According to r2SCAN ΔSCF on r2SCAN+rVV10 geometries, a surface Ga atom (bonded to 3 O, and to C of the adsorbate; 1.2 Å below the adsorbate-free surface's top heavy atom) beside intact adsorbed CF2 on bare a-InGaZnO4 (coverage = 0.86/nm2) (remark: its lab check passed, but had no case like this; one small patch, and a learned potential made the glass; its calibration, in a metal, may not carry over; at best metastable, as a reacted form is lower; a bond of the surface opens) has a core-level Ga 2p3/2 binding energy (from the vacuum level of the adsorbate-free surface, calibrated to one measured line) of 1123.32 eV.